With ωB97M-V//PBE0-D3(BJ), we obtain for the gas-phase reaction [BMe2(OH)]2 → 2 BMe2(OH) (remark: not checked against measurements; the dimer is a loose pair) a ΔH$_{diss}$ at 298 K of 20.0 kJ mol⁻¹, a Gibbs free energy of reaction at 298 K and 1 bar of -22 kJ mol⁻¹, a Gibbs free energy of reaction at 500 K and 1 bar of -54 kJ mol⁻¹ and a Gibbs free energy of reaction at 700 K and 1 bar of -85 kJ mol⁻¹.

Calculations on the gas-phase reaction [Ga(OEt)3]2 → 2 Ga(OEt)3 with ωB97M-V//PBE0-D3(BJ) (remark: not checked against measurements) yield a ΔH$_{diss}$ at 298 K of 212.3 kJ mol⁻¹, a Gibbs free energy of reaction at 298 K and 1 bar of 153 kJ mol⁻¹, a Gibbs free energy of reaction at 500 K and 1 bar of 111 kJ mol⁻¹ and a Gibbs free energy of reaction at 700 K and 1 bar of 70 kJ mol⁻¹.

With CCSD(T)//PBE0-D3(BJ), we obtain for the gas-phase reaction [ZnMeBr]2 → 2 ZnMeBr (remark: not checked against measurements) a ΔH$_{diss}$ at 298 K of 60.9 kJ mol⁻¹.

Calculations on the gas-phase reaction [InCl2(SMe)]2 → 2 InCl2(SMe) with r2SCAN-D4//PBE0-D3(BJ) (remark: not checked against measurements) yield a ΔH$_{diss}$ at 298 K of 173.1 kJ mol⁻¹.

With r2SCAN-D4//PBE0-D3(BJ), we obtain for the gas-phase reaction Cu3Cl3 → 3 CuCl (remark: not checked against measurements) a heat of dissociation at 298 K of 599.7 kJ mol⁻¹.

Calculations on the gas-phase reaction Mo2O4F4 → 2 MoO2F2 with ωB97M-V//PBE0-D3(BJ) in PySCF (remark: not checked against measurements) yield a heat of dissociation at 298 K of 36.1 kJ mol⁻¹.

Calculations on the gas-phase reaction [AgH]2 → 2 AgH with r2SCAN-D4//PBE0-D3(BJ) (remark: not checked against measurements) yield a ΔH$_{diss}$ at 298 K of 112.8 kJ mol⁻¹.

With PBE0-D3(BJ), we obtain for the gas-phase reaction [Zn(OH)2]2 → 2 Zn(OH)2 (remark: not checked against measurements) a ΔH$_{diss}$ at 298 K of 143.5 kJ mol⁻¹ and an entropy change of the reaction at 298 K and 1 bar of 162 J/(mol K).

With r2SCAN-D4//PBE0-D3(BJ), we obtain for the gas-phase reaction [GaH2(NEt2)]2 → 2 GaH2(NEt2) (remark: not checked against measurements) a ΔH$_{diss}$ at 298 K of 191.7 kJ mol⁻¹.

Calculations on the gas-phase reaction [Mo(OH)4]2 → 2 Mo(OH)4 with CCSD(T)//PBE0-D3(BJ) (remark: not checked against measurements; a ground state's spin is unsure) yield a ΔH$_{diss}$ at 298 K of 197.8 kJ mol⁻¹.

Calculations on the gas-phase reaction [Sn(OtBu)2]2 → 2 Sn(OtBu)2 with r2SCAN-D4//PBE0-D3(BJ) (remark: not checked against measurements) yield a ΔH$_{diss}$ at 298 K of 165.1 kJ mol⁻¹.

With PBE0-D3(BJ), we obtain for the gas-phase reaction [BBr3]2 → 2 BBr3 (remark: not checked against measurements; the dimer is a loose pair) a ΔH$_{diss}$ at 298 K of 10.9 kJ mol⁻¹ and an entropy change of the reaction at 298 K and 1 bar of 138 J/(mol K).

Calculations on the gas-phase reaction [InMe2(NMe2)]2 → 2 InMe2(NMe2) with ωB97M(2)//PBE0-D3(BJ) (remark: not checked against measurements) yield a ΔH$_{diss}$ at 298 K of 207.6 kJ mol⁻¹.

Calculations on the gas-phase reaction [ZnCl(OMe)]2 → 2 ZnCl(OMe) with r2SCAN-D4//PBE0-D3(BJ) (remark: not checked against measurements) yield a ΔH$_{diss}$ at 298 K of 184.8 kJ mol⁻¹.

Calculations on the gas-phase reaction [VCl4]2 → 2 VCl4 with ωB97M(2)//PBE0-D3(BJ) (remark: not checked against measurements; a ground state's spin is unsure; the dimer is a loose pair) yield a ΔH$_{diss}$ at 298 K of 11.5 kJ mol⁻¹.

With CCSD(T)//PBE0-D3(BJ), we obtain for the gas-phase reaction [BCl2(OMe)]2 → 2 BCl2(OMe) (remark: not checked against measurements) a ΔH$_{diss}$ at 298 K of 40.2 kJ mol⁻¹.

Calculations on the gas-phase reaction [ZnH(SH)]2 → 2 ZnH(SH) with ωB97M(2)//PBE0-D3(BJ) (remark: not checked against measurements) yield a ΔH$_{diss}$ at 298 K of 86.2 kJ mol⁻¹.

Calculations on the gas-phase reaction Zr2I8 → 2 ZrI4 with ωB97M(2)//PBE0-D3(BJ) (remark: not checked against measurements) yield a heat of dissociation at 298 K of 40.8 kJ mol⁻¹.

Calculations on the gas-phase reaction [Ti(OiPr)4]2 → 2 Ti(OiPr)4 with ωB97M-V//PBE0-D3(BJ) (remark: not checked against measurements) yield a ΔH$_{diss}$ at 298 K of 98.0 kJ mol⁻¹, a Gibbs free energy of reaction at 298 K and 1 bar of 22 kJ mol⁻¹, a Gibbs free energy of reaction at 500 K and 1 bar of -28 kJ mol⁻¹ and a Gibbs free energy of reaction at 700 K and 1 bar of -74 kJ mol⁻¹.

With ωB97M(2)//PBE0-D3(BJ), we obtain for the gas-phase reaction [SbF3]2 → 2 SbF3 (remark: not checked against measurements; the dimer is a loose pair) a ΔH$_{diss}$ at 298 K of 42.7 kJ mol⁻¹.

Calculations on the gas-phase reaction Nb2(CH3O)10 → 2 Nb(CH3O)5 with RPBE//PBE0-D3(BJ) (remark: not checked against measurements) yield a heat of dissociation at 298 K of -2.5 kJ mol⁻¹.

Calculations on the gas-phase reaction [ZnMe(OAc)]2 → 2 ZnMe(OAc) with ωB97M-V//PBE0-D3(BJ) (remark: not checked against measurements) yield a ΔH$_{diss}$ at 298 K of 86.7 kJ mol⁻¹, a Gibbs free energy of reaction at 298 K and 1 bar of 35 kJ mol⁻¹, a Gibbs free energy of reaction at 500 K and 1 bar of -3 kJ mol⁻¹ and a Gibbs free energy of reaction at 700 K and 1 bar of -40 kJ mol⁻¹.

With r2SCAN-D4//PBE0-D3(BJ), we obtain for the gas-phase reaction [BH2(SMe)]2 → 2 BH2(SMe) (remark: not checked against measurements) a ΔH$_{diss}$ at 298 K of 89.0 kJ mol⁻¹.

Calculations on the gas-phase reaction [In(OMe)3]2 → 2 In(OMe)3 with CCSD(T)//PBE0-D3(BJ) (remark: not checked against measurements) yield a ΔH$_{diss}$ at 298 K of 232.5 kJ mol⁻¹.

With PBE0-D3(BJ), we obtain for the gas-phase reaction Ru3F15 → 3 RuF5 (remark: not checked against measurements; a ground state's spin is unsure) a heat of dissociation at 298 K of 297.1 kJ mol⁻¹ and a Δ$_r$S(298 K, 1 bar) of 397 J/(mol K).

With ωB97M-V//PBE0-D3(BJ), we obtain for the gas-phase reaction [GeMe2]2 → 2 GeMe2 (remark: not checked against measurements; unsure, as CCSD(T) disagrees; a structure keeps a stray imaginary mode) a ΔH$_{diss}$ at 298 K of 127.9 kJ mol⁻¹, a Gibbs free energy of reaction at 298 K and 1 bar of 76 kJ mol⁻¹, a Gibbs free energy of reaction at 500 K and 1 bar of 41 kJ mol⁻¹ and a Gibbs free energy of reaction at 700 K and 1 bar of 7 kJ mol⁻¹.

Calculations on the gas-phase reaction [CdH2]2 → 2 CdH2 with CCSD(T)//PBE0-D3(BJ) (remark: not checked against measurements; the dimer is a loose pair) yield a ΔH$_{diss}$ at 298 K of 23.3 kJ mol⁻¹.

With PBE0-D3(BJ), we obtain for the gas-phase reaction [GaCl2(NH2)]2 → 2 GaCl2(NH2) (remark: not checked against measurements) a ΔH$_{diss}$ at 298 K of 229.5 kJ mol⁻¹ and an entropy change of the reaction at 298 K and 1 bar of 218 J/(mol K).

Calculations on the gas-phase reaction [GaI3]2 → 2 GaI3 with CCSD(T)//PBE0-D3(BJ) yield a ΔH$_{diss}$ at 298 K of 75.3 kJ mol⁻¹.

Calculations on the gas-phase reaction [Zr(NEtMe)4]2 → 2 Zr(NEtMe)4 with ωB97M-V//PBE0-D3(BJ) (remark: not checked against measurements) yield a ΔH$_{diss}$ at 298 K of 73.1 kJ mol⁻¹, a Gibbs free energy of reaction at 298 K and 1 bar of -13 kJ mol⁻¹, a Gibbs free energy of reaction at 500 K and 1 bar of -68 kJ mol⁻¹ and a Gibbs free energy of reaction at 700 K and 1 bar of -121 kJ mol⁻¹.

Calculations on the gas-phase reaction [Bi(OiPr)3]2 → 2 Bi(OiPr)3 with PBE0-D3(BJ) (remark: not checked against measurements) yield a ΔH$_{diss}$ at 298 K of 82.4 kJ mol⁻¹ and an entropy change of the reaction at 298 K and 1 bar of 205 J/(mol K).

Calculations on the gas-phase reaction Mo3F15 → 3 MoF5 with ωB97M-V//PBE0-D3(BJ) (remark: not checked against measurements; spin-contaminated; a ground state's spin is unsure) yield a heat of dissociation at 298 K of 243.9 kJ mol⁻¹.